F-43m InSb host with mercury incorporated at 3.12% of the indium lattice positions (4.5×10²⁰ cm⁻³), neutral dopants in a periodic supercell, lattice constants fixed at the undoped r2SCAN+rVV10 values, without SOC by HSE06 on r2SCAN geometries (remark: not checked against measurements) → Fermi level position below the VBM in a rigid-band model of the undoped host with the same number of holes 0.203 eV, rigid-band density of states at the Fermi level of the undoped host at the same hole concentration 3.5e+21 per eV per cm³
bare C54-TiSi2(001), N atom (bonded to 2 C and Ti; one of 2 alike) of intact adsorbed Ti(NMe2)4, coverage 0.64 per nm² by r2SCAN ΔSCF on r2SCAN+rVV10 geometries (remark: its lab check passed, but had no case like this; the thin slab distorts; the surface is metastable, as it has a lower form; partly dissociated, with a bond stretched by over 18%) → N 1s binding energy (referenced to the Fermi level, calibrated to one measured line) 397.87 eV
amorphous In-Ga-Zn oxide (In:Ga:Zn = 3:2:1), O atom (neighbours Ga at 1.81 Å (which has 4 O), Zn at 2.06 Å (5 O), In at 2.23 Å (6 O), In at 2.31 Å (6 O); 2.72 Å from the defect) at an O vacancy (charge +2; the missing O was bonded to 1 In, 2 Ga and 1 Zn; nearest metals Zn at 2.4 Å, Ga at 2.5 Å, In at 2.8 Å, Ga at 2.9 Å and Ga at 3.5 Å) by r2SCAN ΔSCF (remark: not checked against measurements; a learned potential made the glass; without the cell's charged background, about 0.2 eV higher per unit of positive charge) → O 1s core-level shift (CLS) from the mean O binding energy in the pristine film 0.65 eV
transition state of the gas-phase protolysis Rh(EtCp)(cod) + HCOOH → Rh(HCOO)(cod) + EtCpH, singlet path; EtCpH: 1-ethylcyclopentadiene, cod: 1,5-cyclooctadiene by ωB97X-D3(BJ) → Rh-C distance (breaking bond) 2.31 Å, Mayer bond order of the breaking Rh–C bond 0.74, H-O distance (breaking bond) 1.22 Å, Mayer bond order of the breaking H–O bond 0.46, bond-forming Rh···O distance 2.14 Å, BO_Mayer(Rh–O) of the forming bond 0.27
atomic H on the Si/Ti-terminated TiSi(210) surface, axes b < c < a, 1.0 H atoms/nm², most stable site by rev-vdW-DF2 → vertical position of H above the clean surface's outermost atoms 0.44 Å, shortest H–Si distance 1.77 Å, shortest H–Ti distance 1.94 Å, Bader charge of the hydrogen atom -0.60 e
SiCl2I2/HfSi(210) (Si termination, lattice parameters b < c < a) by r2SCAN+rVV10//rev-vdW-DF2 (remark: the same calculation in rev-vdW-DF2 missed its lab check; a pose with a barely broken bond is lower; some starts fell apart, so it may be short-lived) → adsorption energy ΔE_ads (exothermic negative) -2.21 eV, formation energy ΔEf with respect to gaseous HCl, SiH4, HI and H2 -5.20 eV
tetragonal copper dialuminide (#140), random substitution of aluminum by silver, concentration 18% on the aluminum sublattice, 11.9 per 100 sites overall by PBEsol → Fermi-level DOS per atom 0.34 states/(eV atom)
shorted FeCAP made of (001)-oriented Pca21 Hf0.5Zr0.5O2 and (111)-oriented, titanium-terminated TiN electrodes, 8 cation planes thick, ordered alloy, rock-salt TiN strained to fit the film, abrupt single-domain model, polarization counted from cubic fluorite, with 1/6 O added for each outermost cation at its top interface by LDA on r2SCAN+rVV10 geometries (remark: not checked against measurements; sensitive to spin; such voltages were far off in lab checks, mostly with the wrong sign) → built-in potential Vbi (n-type Schottky barrier at the top electrode minus that at the bottom, at D = 0) 0.13 V
clean Cu(111), band of the bend of CH bonded to two C and Ru (the 5th highest in wavenumber of 6 such; 2 modes per cell) at the reacting site after the step RuCp2 → Ru(C5H5)* + C5H5*, A_cell = 0.9 nm² by PBEsol (remark: not checked against measurements; the product may have lower forms) → IR intensity per cell with the field normal to the surface 0.1 km/mol
interstitial O atom in the vicinity of the a-HfO2/a-InGaZnO4 interface, 0.8 Å deep in amorphous HfO2 measured from interface 2, 0 state with 1 Hf, 1 In and 1 O neighbours, -2 state with 3 Hf and 1 In neighbours by TASK (remark: one site in one model; not converged with the cell's size; the same calculation in HSE06 missed its lab check) → 0/-2 trap level above the valence band edge of amorphous InGaZnO4 1.25 eV
clean GaAs(110), etch step *GaF + HF(g) → *GaF-F + H (on 1 As) (HF splitting its H-F bond; once the site has reacted with 1 HF), 1.35 nm² slab model by HSE06-D3(BJ)//r2SCAN+rVV10 (remark: not checked against measurements; other bonds change too; the product isn't quite the equation's) → reaction energy from separated reactants to product -0.54 eV
vacancy-compensated 12.5 cation% Al-doped ZrO2 in the polar Pca21 structure (3.12% of O sites vacant, dopants grouped on neighbouring cation sites), stress-free Zr28Al4O62 cell, monodomain, 1 = long axis, 3 = polarization direction with fluorite as the nonpolar reference by HSE06 (remark: not checked against measurements) → C11 268 GPa, C22 358 GPa, C33 364 GPa, C23 106 GPa, C13 69 GPa, C12 104 GPa